Calculated properties

DFT-r2SCAN predicts that tetragonal Mg₂SeS [I4̄2d] has a maximum thickness-shear-mode (TSM) coupling coefficient k² of 4.0 %, a largest effective transverse piezoelectric coefficient of a clamped film of 0.27 C/m2 and a largest energy harvesting figure of merit e31,f²/ε of 1.2 GPa.

DFT-r2SCAN gives orthorhombic DyPt₂Si [Pnma] an electron-phonon resistivity at 300 K of 68 uOhm cm.